First-principles data

[r²SCAN] Cu2 Sb3 [R-3c]: ω_p = 5.85 eV, Fermi velocity v_F (rms) = 8.65 ×10⁵ m/s, ρλ = 13.2 ×10⁻¹⁶ Ω m², minimum unscreened plasma frequency = 5.82 eV, maximum plasma frequency = 5.91 eV, resistivity × MFP along the best axis = 12.8 ×10⁻¹⁶ Ω m²
[r²SCAN] Ca5 Pd6 Sr1 [Immm]: ω_p = 4.15 eV, Fermi velocity v_F (rms) = 6.48 ×10⁵ m/s, ρλ = 20.2 ×10⁻¹⁶ Ω m², minimum unscreened plasma frequency = 4.14 eV, maximum plasma frequency = 4.17 eV, resistivity × MFP along the best axis = 19.2 ×10⁻¹⁶ Ω m²